First-principles data

Crystal & Case & Method & Remark & Result \\
\hline
amorphous ternary oxide containing gallium and zinc in a mole ratio of 1 to 1 & O atom (bonded to 1 Ga and 2 Zn; 2.54 Å from the defect) at an O vacancy with one H 2.2 Å away (charge -1; as H on metal; the missing O was bonded to 2 Ga and 2 Zn; the metals nearest to the vacant site are Ga at 1.4 Å, Ga at 1.6 Å, Zn at 2.1 Å, Zn at 2.6 Å and Zn at 2.7 Å) & r2SCAN & such values missed their lab check; a learned potential made the glass; metals trap two of the electrons & quadrupole coupling C_Q of ¹⁷O 5.18 MHz; field-gradient asymmetry η 0.40 \\
Cu replacing Si at the (111) twin boundary in NiSi with the MnP structure & solute on the Si site 1.1 Å away from the interface plane, boundary area of 1.14 nm² per solute atom & r2SCAN & not checked against measurements & segregation energy from a substitutional site in bulk NiSi (negative if bound) 0.08 eV \\
aqueous-phase hydrolysis of the Si-Ge linkage by H3O⁺ in the SiH3-GeH3 cluster representing SiGe & adduct-free direct pathway, 1 M etchant, 3 added explicit waters & ωB97M-V/C-PCM//B3LYP-D4 & this method missed its lab check; probably too high, as the hydronium must stay beside the bond & Gibbs energy of the reactant complex relative to the separated reactants (25 °C) 48.6 kJ/mol; Gibbs energy of the transition state relative to the separated reactants (Si-O forms, Si-Ge breaks and 2 H transfers, 25 °C) 173.0 kJ/mol; Gibbs energy of the product complex relative to the separated reactants (25 °C) -6.1 kJ/mol \\
bare (110)-oriented RuO2 surface & ordered monolayer of the thiol C4H10S (R-SH → RS* + H*, R = butyl, H* on a surface anion), Γ = 3.4 molecules nm⁻², 2/cell & optB88-vdW on rev-vdW-DF2 geometries & this kind of calculation missed its lab check; r2SCAN+rVV10's magnetism here may be an artefact; such changes were mostly too negative; noisy by about 0.05 eV; without spin, though the layer may be magnetic & change in work function on coating -0.82 eV \\
a-InGaZnO (In:Ga:Zn = 1:1:2) & H atom (neighbours Zn at 1.61 Å (which has 3 O), Zn at 2.21 Å (4 O), In at 2.34 Å (6 O); nearest O at 2.34 and 2.52 Å) at an O vacancy with one H 4.3 Å away (charge 0; as H on metal; the missing O was bonded to 2 In and 2 Zn; the metals nearest to the vacant site are Zn at 1.9 Å, In at 2.1 Å, Zn at 2.2 Å, Zn at 2.6 Å and Zn at 3.2 Å) & r2SCAN & a learned potential made the glass; it may ionize in a larger cell; this form is never the stable one in HSE06 & net s spin on the atom (in its PAW sphere) 0.009 electrons \\
Si(111) with one Cl bonded to every outermost Si atom & etch step (*Si)3SiCl + H2O(g) + H2O(g) → (*Si)3Si(OH) + HCl(g) + H2O(g) (H2O replacing Cl, with a second H2O as the proton's relay), simulation cell with a 1.15 nm² cross-section parallel to the surface & ωB97M-V//r2SCAN+rVV10 & r2SCAN+rVV10 missed its lab check on barriers & activation barrier (from the adsorbed state) 0.99 eV; transition-state energy (relative to the separated reactants) 0.54 eV; reverse barrier (from the adsorbed products) 1.00 eV \\
the aqueous cleavage of the Nb-O bond of NbO(OH)2-ONbO(OH)2 (a cluster model of Nb2O5) by OH⁻ & 3 further explicit waters, etchant at 1 mol/L, hydrolysis & ωB97M-V/SMD//B3LYP-D4 & this method missed its lab check; includes the metal's uptake of water; the metal may hold too few waters; forms with a further bridge, which can be much lower, were left out & electronic energy of the transition state relative to the separated reactants (Nb-O breaks) -143.1 kJ/mol; electronic energy of the product complex relative to the separated reactants -139.6 kJ/mol \\
rutile TiO2 supercell (16 formula units) with 1 W substituting for Ti and 2 N for O & minimum-energy configuration among those tried, full stress relaxation, space group 42, ideal-rutile a ≤ b & LDA & not checked against measurements; undoped rutile TiO2 comes out much too soft; includes local shifts around the defects & mean polar displacement of Ti along a 0.000 Å; mean polar displacement of Ti along b 0.000 Å; mean polar displacement of Ti along c 0.039 Å \\